DFT results

[DFT (r2SCAN)] amorphous oxide of Ga and Zn in the atomic ratio 1:5, Zn atom (bonded to 3 O and 1 H; to 4 O without the defect; 1.68 Å from the defect) at an O vacancy holding one H (charge +1; as H on metal; the missing O was bonded to 4 Zn; nearest metals Zn at 1.7 Å, Zn at 2.1 Å, Zn at 2.8 Å, Zn at 3.2 Å and Zn at 3.6 Å) (remark: such values missed their lab check; a learned potential made the glass; includes a lasting rearrangement of the glass): ⁶⁷Zn C_Q = -5.4 MHz, asymmetry ηQ of the quadrupole coupling tensor = 0.23
[DFT (r2SCAN)] amorphous In-Zn oxide (In:Zn = 1:3), Zn atom (bonded to 4 O; 3.64 Å from the defect) at an O vacancy (charge 0; the missing O was bonded to 2 In and 2 Zn; nearest metals In at 1.4 Å, Zn at 2.1 Å, In at 2.7 Å, Zn at 3.2 Å and Zn at 3.3 Å) (remark: such values missed their lab check; a learned potential made the glass; includes a lasting rearrangement of the glass): ⁶⁷Zn C_Q = -24.8 MHz, asymmetry ηQ of the quadrupole coupling tensor = 0.11
[LAK on r2SCAN geometries] InGaZnO₄ quenched into the amorphous state at 3 K ps⁻¹, Zn atom (bonded to 5 O at 1.97 to 2.13 Å), defect-free, quenched sample 4 (remark: such values missed their lab check; a learned potential made the glass; the sign means little, as η is near 1): ⁶⁷Zn C_Q = 14.2 MHz
[LAK on r2SCAN geometries] amorphous 1:1:2 indium-gallium-zinc oxide, Zn atom (bonded to 4 O; 3.74 Å from the defect) at interstitial H (charge +1; as a hydroxyl; nearest metals In at 2.5 Å, In at 2.6 Å, Zn at 2.7 Å, In at 2.8 Å and Zn at 2.8 Å) (remark: such values missed their lab check; a learned potential made the glass; the sign means little, as η is near 1): ⁶⁷Zn C_Q = 18.8 MHz